First-principles data

formula & symmetry & case & theory & E$_{form}$ [eV/atom] & observed \\
\hline
ReNbSi & Pnma & without spin polarization & r2SCAN & -0.5 & - \\
HoNbGe & P4/nmm & - & r2SCAN & -0.8 & - \\
MnNa$_{2}$As$_{2}$ & Ibam & - & r2SCAN & -0.5 & - \\
Ru$_{2}$Ge & Pnma & - & r2SCAN & -0.1 & - \\
Cu2GaAlSe4 & P2221 & - & r2SCAN & -0.7 & - \\
double perovskite BiYBa$_{2}$O$_{6}$ & - & - & r2SCAN & -2.7 & - \\
TiHfPb$_{2}$O$_{6}$ & I4mm & - & HSE06 & -2.5 & - \\
antifluorite lithium selenide & - & - & r2SCAN+rVV10 & -1.4 & formation enthalpy = -401.8 kJ/mol \\